Computed values

intermetallic Lu5In3 in #193 | r2SCAN meta-GGA | average volume of lutetium atoms by Bader partitioning 20.2 Å³ | average volume of indium atoms by Bader partitioning 37.9 Å³
Ir2In9 in P21/c | r2SCAN meta-GGA | average volume of iridium atoms by Bader partitioning 23.4 Å³ | average volume of indium atoms by Bader partitioning 21.6 Å³
scandium ruthenium antimonide (ScRuSb2) in #129 | r2SCAN meta-GGA | average volume of scandium atoms by Bader partitioning 11.9 Å³ | average volume of ruthenium atoms by Bader partitioning 19.3 Å³ | average volume of antimony atoms by Bader partitioning 26.6 Å³
intermetallic SrAg6Zn2 in #123 | r2SCAN meta-GGA | average volume of strontium atoms by Bader partitioning 19.4 Å³ | average volume of silver atoms by Bader partitioning 19.5 Å³ | average volume of zinc atoms by Bader partitioning 19.1 Å³
Ba2MnScSe5 in Cmc21 | r2SCAN+rVV10 | average volume of barium atoms by Bader partitioning 26.3 Å³ | average volume of manganese atoms by Bader partitioning 13.6 Å³ | average volume of scandium atoms by Bader partitioning 11.2 Å³ | average volume of selenium atoms by Bader partitioning 34.5 Å³
intermetallic La2IrPd in #38 | r2SCAN meta-GGA | average volume of lanthanum atoms by Bader partitioning 22.1 Å³ | average volume of iridium atoms by Bader partitioning 28.7 Å³ | average volume of palladium atoms by Bader partitioning 25.5 Å³
LaFeCoB2 in I-4m2 | r2SCAN meta-GGA | average volume of lanthanum atoms by Bader partitioning 20.7 Å³ | average volume of iron atoms by Bader partitioning 11.4 Å³ | average volume of cobalt atoms by Bader partitioning 11.6 Å³ | average volume of boron atoms by Bader partitioning 11.6 Å³
cesium lead manganese bromide (CsPb2MnBr8) in #2 | r2SCAN+U+rVV10 | average volume of cesium atoms by Bader partitioning 38.5 Å³ | average volume of lead atoms by Bader partitioning 25.1 Å³ | average volume of manganese atoms by Bader partitioning 10.8 Å³ | average volume of bromine atoms by Bader partitioning 36.9 Å³
TaMoIr2 in I4/mmm | r2SCAN meta-GGA | average volume of tantalum atoms by Bader partitioning 12.2 Å³ | average volume of molybdenum atoms by Bader partitioning 13.3 Å³ | average volume of iridium atoms by Bader partitioning 17.8 Å³
intermetallic Hf3Zr2In2 in #12 | r2SCAN meta-GGA | average volume of hafnium atoms by Bader partitioning 21.0 Å³ | average volume of zirconium atoms by Bader partitioning 19.3 Å³ | average volume of indium atoms by Bader partitioning 26.7 Å³
Cs3ZnF6 in C2/m | r2SCAN meta-GGA | average volume of cesium atoms by Bader partitioning 34.4 Å³ | average volume of zinc atoms by Bader partitioning 7.4 Å³ | average volume of fluorine atoms by Bader partitioning 15.9 Å³
lithium silver neptunium sulfide (LiAg3Np2S6) in #12 | r2SCAN meta-GGA | average volume of lithium atoms by Bader partitioning 4.0 Å³ | average volume of silver atoms by Bader partitioning 18.9 Å³ | average volume of neptunium atoms by Bader partitioning 19.0 Å³ | average volume of sulfur atoms by Bader partitioning 25.4 Å³
nickel zinc silicide (Ni9ZnSi2) in #123 | r2SCAN meta-GGA | average volume of nickel atoms by Bader partitioning 10.6 Å³ | average volume of zinc atoms by Bader partitioning 10.4 Å³ | average volume of silicon atoms by Bader partitioning 10.7 Å³
intermetallic WFe5 in #216 | r2SCAN meta-GGA | average volume of tungsten atoms by Bader partitioning 16.7 Å³ | average volume of iron atoms by Bader partitioning 11.5 Å³
Ba5Ta2O9Cl2 in P63/mmc | r2SCAN meta-GGA | average volume of barium atoms by Bader partitioning 25.2 Å³ | average volume of tantalum atoms by Bader partitioning 9.2 Å³ | average volume of oxygen atoms by Bader partitioning 15.1 Å³ | average volume of chlorine atoms by Bader partitioning 38.4 Å³
cesium tetrathiomolybdate in #62 | r2SCAN+rVV10 | average volume of cesium atoms by Bader partitioning 37.2 Å³ | average volume of molybdenum atoms by Bader partitioning 14.5 Å³ | average volume of sulfur atoms by Bader partitioning 35.0 Å³
Nb5VMo6 in Immm | r2SCAN meta-GGA | average volume of niobium atoms by Bader partitioning 14.9 Å³ | average volume of vanadium atoms by Bader partitioning 11.5 Å³ | average volume of molybdenum atoms by Bader partitioning 18.2 Å³
barium bismuth indium telluride (Ba2BiInTe5) in #36 | r2SCAN+rVV10 | average volume of barium atoms by Bader partitioning 28.8 Å³ | average volume of bismuth atoms by Bader partitioning 26.9 Å³ | average volume of indium atoms by Bader partitioning 23.6 Å³ | average volume of tellurium atoms by Bader partitioning 44.6 Å³
thallium indium protactinium chloride (Tl2InPaCl8) in #10 | r2SCAN+rVV10 | average volume of thallium atoms by Bader partitioning 32.6 Å³ | average volume of indium atoms by Bader partitioning 32.1 Å³ | average volume of protactinium atoms by Bader partitioning 17.7 Å³ | average volume of chlorine atoms by Bader partitioning 32.3 Å³
Sr6BiSb2I3 in C2/m | r2SCAN+rVV10 | average volume of strontium atoms by Bader partitioning 22.0 Å³ | average volume of bismuth atoms by Bader partitioning 59.6 Å³ | average volume of antimony atoms by Bader partitioning 57.7 Å³ | average volume of iodine atoms by Bader partitioning 56.1 Å³
K2NaHoCl6 in P21/c | r2SCAN+rVV10 | average volume of potassium atoms by Bader partitioning 21.3 Å³ | average volume of sodium atoms by Bader partitioning 8.9 Å³ | average volume of holmium atoms by Bader partitioning 14.4 Å³ | average volume of chlorine atoms by Bader partitioning 34.3 Å³
lithium silver chloride (LiAg5Cl6) in #12 | r2SCAN meta-GGA | average volume of lithium atoms by Bader partitioning 3.9 Å³ | average volume of silver atoms by Bader partitioning 19.1 Å³ | average volume of chlorine atoms by Bader partitioning 24.9 Å³
intermetallic Ca2Mg2Zn15 in #166 | r2SCAN meta-GGA | average volume of calcium atoms by Bader partitioning 14.2 Å³ | average volume of magnesium atoms by Bader partitioning 6.6 Å³ | average volume of zinc atoms by Bader partitioning 18.0 Å³
calcium chromium oxide (Ca2Cr2O7) in #12 | r2SCAN+U | average volume of calcium atoms by Bader partitioning 12.5 Å³ | average volume of chromium atoms by Bader partitioning 7.6 Å³ | average volume of oxygen atoms by Bader partitioning 17.0 Å³